* hexagonal AlTiHf (112̄0) [P6₃/mmc]: r2SCAN (remark: on (11−20), O next to Hf and Ti, H to Al, Hf and Ti) r2SCAN energy of H₂O fragments coadsorbed on neighboring sites -3.07 eV
* Sr3Rh2Sn7 [Cmmm], (151) surface: r2SCAN (remark: on (151), O next to Sn and Sr, H to Rh and Sr) r2SCAN energy of H₂O fragments coadsorbed on neighboring sites -0.80 eV
* orthorhombic Ni₂LaSi (131) [Cmcm]: r2SCAN (remark: on (131), next to La and Ni) r2SCAN energy of H₂O fragments coadsorbed on neighboring sites -2.54 eV
* tetragonal In₅RhMg₂ (110) [P4/mmm]: r2SCAN (remark: on (110), O next to In and Mg, H to Rh) r2SCAN energy of H₂O fragments coadsorbed on neighboring sites -1.75 eV